{"formula": "gaseous ZrCl3(StBu)⁻", "case": "doublet, anion of: (tert-butanethiolato)trichlorozirconium", "xc": "ωB97X-D3(BJ)", "min. Zr-Cl distance (centre to ligand) [Å]": 2.429, "longest centre–ligand distance r_max(Zr–Cl) [Å]": 2.438, "r(Zr-S) [Å]": 2.426, "Cl-Zr-Cl bond angle (min.) [°]": 104, "maximum Cl-Zr-Cl angle [°]": 122, "smallest Cl–Zr–S valence angle [°]": 105}
{"formula": "the gas-phase oxidative addition RhCp + NH3 → RhH(NH2)Cp", "xc": "transition-state theory with Eckart tunneling on CCSD(T)//ωB97X-D3(BJ)", "remark": "the same calculation in ωB97M-V missed its lab check on rates; needs a change of spin, so may be far slower; may be far slower at low pressure; its basis overbinds saddles with such heavy atoms, so the barrier is probably too low", "decadic logarithm of the infinite-pressure rate coefficient in cm³ s⁻¹ molecule⁻¹ for the triplet route at 100 °C": -13.1, "decadic logarithm of the infinite-pressure rate coefficient in cm³ s⁻¹ molecule⁻¹ for the triplet route at 200 °C": -13.0, "decadic logarithm of the infinite-pressure rate coefficient in cm³ s⁻¹ molecule⁻¹ for the triplet route at 300 °C": -12.8, "decadic logarithm of the infinite-pressure rate coefficient in cm³ s⁻¹ molecule⁻¹ for the triplet route at 400 °C": -12.7}
{"formula": "amorphous Si2N2O with 1.7 NH2, 3.4 OH and 3.4 NH per nm²", "case": "reaction GeH4 → GeH3* + H* (with the H going to the surface's N or O, opening one of the surface's Si-N bonds), 1.18 nm² cell", "xc": "optB88-vdW//r2SCAN+rVV10", "remark": "r2SCAN+rVV10 missed its lab check on barriers; an unconfirmed saddle; its edge-sharing tetrahedra may be unusually reactive; one patch of a glass that a learned potential made; the slab has a lower form", "activation barrier relative to the adsorbed state [eV]": 1.72, "energy of the transition state with respect to the separated reactants [eV]": 1.39}
{"formula": "Al-terminated θ-CuAl2(110) with 8.0 H atoms per nm², deposited at random and annealed", "case": "mean of 2 samples, cut with its top layer 1.35 Å above the next (Al) layer, termination variant 1, 163 Å² surface cell", "xc": "r²SCAN", "remark": "not checked against measurements", "k∥-conserving fraction of electron reflection": 0.39, "probability of electron reflection into another band": 0.39}